First-principles data

compound  symmetry  functional  remark  result  measured
TiBrCl  Pmn21  r2SCAN+U+rVV10 shifted to the HSE06 gap  -  n(0) 1.94; high-frequency dielectric constant 3.74; real part of the complex refractive index at 589 nm 2.01; zero-frequency electronic birefringence Δn(0) 0.118; Δn at 589 nm 0.183; photon energy at which the direct absorption coefficient reaches 1 μm⁻¹ 2.73 eV  -
calcium lutetium ruthenium oxide (Ca2LuRuO6)  C2/m  r2SCAN shifted to the HSE06 gap  -  n(0) 2.27; high-frequency dielectric constant 5.15; real part of the complex refractive index at 589 nm 2.43; zero-frequency electronic birefringence Δn(0) 0.032; Δn at 589 nm 0.058; photon energy at which the direct absorption coefficient reaches 1 μm⁻¹ 2.81 eV  -
PbMgSn2Cl8  P2/m  r2SCAN shifted to the HSE06 gap+SOC  -  n(0) 2.05; high-frequency dielectric constant 4.21; real part of the complex refractive index at 589 nm 2.15; zero-frequency electronic birefringence Δn(0) 0.042; Δn at 589 nm 0.037; Abbe no. 14  -
gamma-cobalt metavanadate  -  r2SCAN+U shifted to the HSE06 gap  -  n(0) 2.42; high-frequency dielectric constant 5.85; real part of the complex refractive index at 589 nm 2.59; zero-frequency electronic birefringence Δn(0) 0.172; Δn at 589 nm 0.229; Abbe no. 9.4  -
C2H2N6  P21/c  r2SCAN+rVV10 shifted to the HSE06 gap  -  n(0) 1.88; high-frequency dielectric constant 3.53; real part of the complex refractive index at 589 nm 1.93; zero-frequency electronic birefringence Δn(0) 0.623; Δn at 589 nm 0.692; Abbe no. 22  -
strontium iron osmium oxide (Sr4FeOsO8)  Cmmm  r2SCAN+U shifted to the HSE06 gap  -  n(0) 2.14; high-frequency dielectric constant 4.59; real part of the complex refractive index at 589 nm 2.28; zero-frequency electronic birefringence Δn(0) 0.091; Δn at 589 nm 0.204; photon energy at which the direct absorption coefficient reaches 1 μm⁻¹ 2.73 eV  -
SrPbHf2O6  Imm2  r2SCAN shifted to the HSE06 gap  -  n(0) 2.16; high-frequency dielectric constant 4.68; real part of the complex refractive index at 589 nm 2.22; zero-frequency electronic birefringence Δn(0) 0.013; Δn at 589 nm 0.014; Abbe no. 28  -
thallium iron bromide (TlFe2Br8)  C2/m  r2SCAN+U+rVV10 shifted to the HSE06 gap  -  n(0) 2.38; high-frequency dielectric constant 5.65; real part of the complex refractive index at 589 nm 2.16; zero-frequency electronic birefringence Δn(0) 0.448; Δn at 589 nm 0.398; photon energy at which the direct absorption coefficient reaches 1 μm⁻¹ 0.89 eV  -
Tl2SrF8  C2/m  r2SCAN shifted to the HSE06 gap  -  n(0) 1.68; high-frequency dielectric constant 2.82; real part of the complex refractive index at 589 nm 1.70; zero-frequency electronic birefringence Δn(0) 0.041; Δn at 589 nm 0.043; Abbe no. 38  -
LiCN (lithium cyanide)  Pnma  r2SCAN shifted to the HSE06 gap  -  n(0) 1.45; high-frequency dielectric constant 2.10; real part of the complex refractive index at 589 nm 1.46; zero-frequency electronic birefringence Δn(0) 0.113; Δn at 589 nm 0.119; Abbe no. 50  -
BaHfF6 (barium hexafluorohafnate)  Fm-3m  r2SCAN shifted to the HSE06 gap  -  n(0) 1.36; high-frequency dielectric constant 1.84; real part of the complex refractive index at 589 nm 1.36; Abbe no. 84; photon energy at which the direct absorption coefficient reaches 1 μm⁻¹ 9.46 eV; computed absorption onset energy minus bandgap 0.34 eV  -
Na2Tm2B2TeO10  P21/c  r2SCAN shifted to the HSE06 gap  -  n(0) 1.75; high-frequency dielectric constant 3.06; real part of the complex refractive index at 589 nm 1.77; zero-frequency electronic birefringence Δn(0) 0.018; Δn at 589 nm 0.019; Abbe no. 52  -
NaCaFe2Si4O12  P1  r2SCAN+U shifted to the HSE06 gap  -  n(0) 1.79; high-frequency dielectric constant 3.19; real part of the complex refractive index at 589 nm 1.78; zero-frequency electronic birefringence Δn(0) 0.075; Δn at 589 nm 0.082; photon energy at which the direct absorption coefficient reaches 1 μm⁻¹ 1.42 eV  -
potassium lithium titanium selenide (KLiTiSe3)  C2/c  r2SCAN+rVV10 shifted to the HSE06 gap  -  n(0) 2.61; high-frequency dielectric constant 6.83; real part of the complex refractive index at 589 nm 3.13; zero-frequency electronic birefringence Δn(0) 0.344; Δn at 589 nm 1.311; photon energy at which the direct absorption coefficient reaches 1 μm⁻¹ 1.54 eV  -
ordered Mg0.5Zn0.5TeO3  C2/c  r2SCAN shifted to the HSE06 gap  -  n(0) 1.98; high-frequency dielectric constant 3.92; real part of the complex refractive index at 589 nm 2.04; zero-frequency electronic birefringence Δn(0) 0.125; Δn at 589 nm 0.147; Abbe no. 23  -
Pm(BH4)3  Fm-3c  r2SCAN shifted to the HSE06 gap  4f levels left out  n(0) 1.61; high-frequency dielectric constant 2.58; real part of the complex refractive index at 589 nm 1.63; Abbe no. 34; photon energy at which the direct absorption coefficient reaches 1 μm⁻¹ 5.80 eV; computed absorption onset energy minus bandgap 0.00 eV  -
sodium terbium bismuth sulfide (Na3TbBi2S6)  C2/m  r2SCAN shifted to the HSE06 gap  -  n(0) 2.63; high-frequency dielectric constant 6.94; real part of the complex refractive index at 589 nm 2.86; zero-frequency electronic birefringence Δn(0) 0.207; Δn at 589 nm 0.282; Abbe no. 9.0  -
CrOSe  C2/m  r2SCAN shifted to the HSE06 gap  -  n(0) 2.87; high-frequency dielectric constant 8.26; real part of the complex refractive index at 589 nm 3.41; zero-frequency electronic birefringence Δn(0) 0.651; Δn at 589 nm 1.017; photon energy at which the direct absorption coefficient reaches 1 μm⁻¹ 2.28 eV  -
NaCsSiF6  P312  r2SCAN shifted to the HSE06 gap  -  n(0) 1.34; high-frequency dielectric constant 1.81; real part of the complex refractive index at 589 nm 1.35; zero-frequency electronic birefringence Δn(0) 0.000; Δn at 589 nm 0.001; Abbe no. 110  -
ReTeS  F-43m  r2SCAN shifted to the HSE06 gap  -  n(0) 3.83; high-frequency dielectric constant 14.7; real part of the complex refractive index at 589 nm 4.42; photon energy at which the direct absorption coefficient reaches 1 μm⁻¹ 1.18 eV; computed absorption onset energy minus bandgap 0.61 eV; photon energy at which the direct absorption coefficient reaches 10 μm⁻¹ 1.65 eV  -
α-sodium disulfide  P-62m  r2SCAN shifted to the HSE06 gap  -  n(0) 1.90; high-frequency dielectric constant 3.61; real part of the complex refractive index at 589 nm 1.96; zero-frequency electronic birefringence Δn(0) 0.423; Δn at 589 nm 0.475; photon energy at which the direct absorption coefficient reaches 1 μm⁻¹ 4.45 eV  -
FePO4 (iron phosphate)  Pbca  r2SCAN+U shifted to the HSE06 gap  -  n(0) 1.63; high-frequency dielectric constant 2.66; real part of the complex refractive index at 589 nm 1.67; zero-frequency electronic birefringence Δn(0) 0.024; Δn at 589 nm 0.029; Abbe no. 22  FePO4 (phase not stated): refractive index = 1.75 (at 589 nm, middle principal value)
cesium indium antimonide (Cs3InSb2)  Ibam  r2SCAN+rVV10 shifted to the HSE06 gap  -  n(0) 2.72; high-frequency dielectric constant 7.38; real part of the complex refractive index at 589 nm 3.14; zero-frequency electronic birefringence Δn(0) 0.180; Δn at 589 nm 0.627; photon energy at which the direct absorption coefficient reaches 1 μm⁻¹ 1.48 eV  -
rubidium calcium uranium selenide (Rb2Ca2USe6)  C2/m  r2SCAN+rVV10 shifted to the HSE06 gap  -  n(0) 2.24; high-frequency dielectric constant 5.01; real part of the complex refractive index at 589 nm 2.50; zero-frequency electronic birefringence Δn(0) 0.129; Δn at 589 nm 0.255; photon energy at which the direct absorption coefficient reaches 1 μm⁻¹ 2.51 eV  -
C14H15N5O  P-1  r2SCAN+rVV10 shifted to the HSE06 gap  -  n(0) 1.99; high-frequency dielectric constant 3.96; real part of the complex refractive index at 589 nm 2.41; zero-frequency electronic birefringence Δn(0) 0.872; Δn at 589 nm 1.689; photon energy at which the direct absorption coefficient reaches 1 μm⁻¹ 2.20 eV  -
lithium neptunium bromide (LiNpBr4)  Imma  r2SCAN+rVV10 shifted to the HSE06 gap  -  n(0) 1.84; high-frequency dielectric constant 3.37; real part of the complex refractive index at 589 nm 1.88; zero-frequency electronic birefringence Δn(0) 0.078; Δn at 589 nm 0.095; Abbe no. 28  -
Ca3TcO6  R-3  r2SCAN shifted to the HSE06 gap  -  n(0) 2.34; high-frequency dielectric constant 5.50; real part of the complex refractive index at 589 nm 0.97; zero-frequency electronic birefringence Δn(0) 0.136; Δn at 589 nm 1.052; photon energy at which the direct absorption coefficient reaches 1 μm⁻¹ 1.61 eV  -
bismuth mercury sulfide (Bi4HgS7)  Cm  r2SCAN+rVV10 shifted to the HSE06 gap  -  n(0) 3.40; high-frequency dielectric constant 11.5; real part of the complex refractive index at 589 nm 4.20; zero-frequency electronic birefringence Δn(0) 0.299; Δn at 589 nm 0.626; photon energy at which the direct absorption coefficient reaches 1 μm⁻¹ 2.01 eV  -
BiYGeO5  Pbca  r2SCAN shifted to the HSE06 gap+SOC  -  n(0) 2.02; high-frequency dielectric constant 4.09; real part of the complex refractive index at 589 nm 2.07; zero-frequency electronic birefringence Δn(0) 0.018; Δn at 589 nm 0.021; Abbe no. 28  -
SnHgAg2Te3S  Cm  r2SCAN shifted to the HSE06 gap+SOC  -  n(0) 3.45; high-frequency dielectric constant 11.9; real part of the complex refractive index at 589 nm 3.13; zero-frequency electronic birefringence Δn(0) 0.289; Δn at 589 nm 0.345; photon energy at which the direct absorption coefficient reaches 1 μm⁻¹ 0.47 eV  -
Sr2N2Cl  C2/c  r2SCAN shifted to the HSE06 gap  -  n(0) 2.76; high-frequency dielectric constant 7.63; zero-frequency electronic birefringence Δn(0) 1.414; Δn at 589 nm 0.423; photon energy at which the direct absorption coefficient reaches 1 μm⁻¹ 1.22 eV; computed absorption onset energy minus bandgap 0.20 eV  -
Cu2Mg11O13  C2/m  r2SCAN shifted to the HSE06 gap  -  n(0) 1.80; high-frequency dielectric constant 3.25; real part of the complex refractive index at 589 nm 1.85; zero-frequency electronic birefringence Δn(0) 0.259; Δn at 589 nm 0.342; Abbe no. 19  -